Simulation summary

According to r2SCAN+U, Bi2NiGaO6 (R3) (at a temperature of 600 K) has a κ_lat of 2.4 W m⁻¹ K⁻¹, a lattice thermal conductivity κl in the absence of isotopic disorder of 2.4 W m⁻¹ K⁻¹, a κph with boundary scattering for 100 nm grains of 1.9 W m⁻¹ K⁻¹, a lattice thermal diffusivity of 0.74 mm²/s, a heat capacity at constant volume (Cv) of 3.22 MJ/(m³ K) and an anharmonic linewidth/frequency (heat-capacity-weighted, %) of 7.9.

According to r2SCAN, Y3AlVS7 (P6_3) (at a temperature of 600 K) has a κ_lat of 1.2 W m⁻¹ K⁻¹, a lattice thermal conductivity κl in the absence of isotopic disorder of 1.2 W m⁻¹ K⁻¹, a κph with boundary scattering for 100 nm grains of 1.0 W m⁻¹ K⁻¹, a lattice thermal diffusivity of 0.61 mm²/s, a heat capacity at constant volume (Cv) of 1.95 MJ/(m³ K) and an anharmonic linewidth/frequency (heat-capacity-weighted, %) of 3.4.